Computed values

Formula & Case & Method & Remark & net per-cycle Ru growth at 400 °C [atoms/nm²] \\
\hline
thermal ALD of Ru on Ru(10-15) from Ru(C2H5)Cp(CO)2, then N2H4 & doses: 10 Pa for 2 s then 100 Pa for 10 s, with 5 s purges & a mean-field microkinetic model on rev-vdW-DF2 (worse than guessing on published processes) & this model missed its lab check; every site acts as a step edge in the model; the precursor already loosens a ligand as it lands; the model has no sink for the precursor's carbon, so any that stays limits growth; self-limited growth, with solid C favoured & 0.20 \\